DFT results

DFT (r2SCAN) run on TiNb2Ru3 (P4/mmm) finished: cell volume per atom = 15.3 Å³/atom